* α-PbO in P4/nmm, sheet, 1 layer: rev-vdW-DF2 electron affinity (EA) 2.32 eV